- rhombohedral CdAlSbSe (space group No. 160), (11-20) face, 10.8-Å-thick slab: r2SCAN meta-GGA surface energy 0.48 J m-2
- rhombohedral Au2Sn3 (space group No. 167), (10-11) face, 5.9-Å-thick slab: r2SCAN meta-GGA computed E_gap 0.00 eV
- monoclinic Pt7PdGe2Si6 (space group No. 6), neutral Pt(i), 32 atoms per supercell: r²SCAN+SOC N(E) within ~0.4 eV of EF 0.242 states/eV per atom
- Ba2AuCuAs2 (space group P-6m2): DFT (PBEsol) computed E_gap 0.00 eV
- tetragonal AgBGeO4 (space group No. 82), (100) face, 9.7-Å-thick slab: HSE06 hybrid DFT electron affinity (EA) 2.90 eV
- AgCl (space group R3m), (11-20) surface, 6.3 Å film: HSE06 hybrid DFT (remark: doubtful: it includes the strain energy of another functional's geometry) surface energy 0.13 J m-2
- monoclinic KCN (space group No. 9), (010) face, 6.5-Å-thick slab: HSE06 hybrid DFT computed E_gap 6.42 eV
- tetragonal LaNi4In6 (space group No. 121), (001) face, 4.7-Å-thick slab: DFT (PBEsol) work function Φ 4.20 eV
- cubic WZn6 (space group No. 225), neutral Zn(W), 28-atom host supercell, Zn-rich regime: r²SCAN+D3(BJ)-ATM defect formation energy 1.46 eV
- monoclinic BiIn3Sb2Te9 (space group No. 8), two-dimensional crystal, 1-layer slab: HSE06+D3(BJ) (remark: doubtful) ionization potential (IP) 5.43 eV
- orthorhombic Rh2AgZn3 (space group No. 65), neutral V(Zn) (14-fold site), 24 atoms per supercell: r2SCAN meta-GGA average outward displacement of the defect's nearest neighbors -0.020 Å, maximum host-atom displacement Δr_max 0.095 Å
- monoclinic Ba4SbBr5 (space group No. 12), (110) face, 9.5-Å-thick slab: PET-OMAD-S (machine-learned potential) surface energy 0.23 J m-2
- monoclinic ScBi2SbSe6 (space group No. 8), two-dimensional crystal, 2 layers thick: r2SCAN meta-GGA electron effective mass m* 0.23 m₀
- AlB2-type ScZn2, neutral V(Sc), 36-atom host supercell, Sc-rich regime: MACE-MPA-0 (machine-learned potential) defect formation energy 2.34 eV
- hexagonal Nb3S4 (space group No. 176), Ta(Nb), on 1 of 12 sublattice sites: rev-vdW-DF2 (remark: doubtful: it includes the strain energy of another functional's geometry) substitution energy E_sub 0.22 eV
- In2Sn (space group C2/m), (100) surface, 10.0 Å film: SevenNet-0 (machine-learned potential) surface energy 0.25 J m-2
- trigonal Ti10Ga6C (space group No. 162), Ta(Ti) (site 1 of 3), x_Ta = 3.33%: HSE06 hybrid DFT N(E) within ~0.4 eV of EF 0.582 states/eV per atom
- tetragonal TiCo2Ni (space group No. 123), neutral V(Ni), 32 atoms per supercell: PBEsol+DMFT maximum long-time d-shell magnetic moment in the paramagnetic phase 0.572 μ_B, largest instantaneous d-shell magnetic moment 1.620 μ_B
- BaLaFeO4 (space group I4mm), (100) surface, 7.5 Å film: HISS magnetization M 0.71 μB/atom
- cubic UAgCu4 (space group No. 216), In(Ag), x_In = 25%: OFR2 (remark: not the ground state) N(E) within ~0.4 eV of EF 0.889 states/eV per atom, spin polarization near the Fermi level 55.46 %, M_tot per cell 8.207 μ_B, maximum local spin moment 2.034 μ_B
- monoclinic Cs2GeSb2 (space group No. 15): TPSSh computed largest energy gap near the Fermi level 1.055 eV, computed gap between the highest occupied and lowest unoccupied levels 1.055 eV
- tetragonal Na2TlPO4 (space group No. 121), (100) face, 11.2-Å-thick slab: HISS+SOC electron affinity (EA) 3.01 eV
- Ta6VMo5C2N6 (space group Cm), close pair: r2SCAN meta-GGA minimum distance between the two vanadium atoms 2.783 Å
- 1T-TiS2, F(S), on 1 of 18 sublattice sites: SevenNet-l3i5 (machine-learned potential) (remark: doubtful: it includes the strain energy of another functional's geometry) substitution energy E_sub -2.78 eV
- rhombohedral Cs4Na4Tl4BiSb3 (space group No. 160): DFT (PBEsol) (remark: doubtful: the result may have an error that comes from the set-up or the analysis) electron effective mass m* 0.38 m₀
- cubic Ba2CaFeO6 (space group No. 225): MACE-MPA-0 (machine-learned potential) (remark: without LO-TO splitting) maximum zone-center phonon frequency (no LO-TO splitting) 509 cm-1
- monoclinic LaGa3 (space group No. 12), Sn(Ga) (site 3 of 3), on 1 of 24 sublattice sites: HSE06 hybrid DFT (remark: doubtful: it includes the strain energy of another functional's geometry) substitution energy E_sub 0.73 eV
- rhombohedral Ba2PtCu (space group No. 160), Zr(Ba) (site 1 of 2), on 1 of 14 sublattice sites: HSE06 hybrid DFT substitution energy E_sub 1.21 eV
- orthorhombic NbPdSi (space group No. 62): r2SCAN meta-GGA N(E) within ~0.4 eV of EF 0.530 states/eV per atom
- tetragonal CaRhAl5 (space group No. 123): SOGGA11 N(E) within ~0.4 eV of EF 0.362 states/eV per atom
- monoclinic Mg6STeSe4 (space group No. 12): DFT (PBEsol) harmonic mean of the directional hole effective masses 0.368 m₀, arithmetic mean of the Voigt and Reuss shear moduli 42.63 GPa, Young's modulus E in the Hill approximation 104.5 GPa, frequency of the highest optical mode at Γ in the computed cell 328.0 cm-1, enthalpy of mixing ΔH_mix from the C2/m end members Mg6SSe5 and Mg6STe5 15.23 meV atom⁻¹, Poisson's ratio (Hill) 0.226
- Cr3Si4 (space group I4/mmm), (110) surface, 4.3 Å film: mBEEF N(E) within ~0.2 eV of EF 0.451 states/eV per atom, spin polarization near the Fermi level -13.50 %, maximum local spin moment 1.922 μ_B